Simulation summary

With r2SCAN, we obtain for interstitial H in amorphous InGaZnO4 of low density (4.75 g/cm³) (charge +1, as a hydroxyl whose O is bonded to Zn at 2.05 Å, In at 2.10 Å, Zn at 2.10 Å, with the next O 1.48 Å from H) (remark: a learned potential made the glass; this method's wavenumbers just missed their lab check) a harmonic O-H stretch wavenumber of 2287 cm-1, a O-H bond length of 1.042 Å and a Bader charge of H of 0.63 e.